Computed values

Compound & Space group & Functional & Calculated band gap [eV] \\
\hline
Ca$_2$Ir$_7$Al$_{12}$ & P-6 & r²SCAN & 0.00 \\
TiFe$_2$Ni & P4/mmm & HSE06 & 0.00 \\
Ba$_2$CrNbO$_6$ & P6$_3$/mmc & HSE06 & 3.25 \\
Sc4OsCl4 & C2/c & HSE06 & 1.43 \\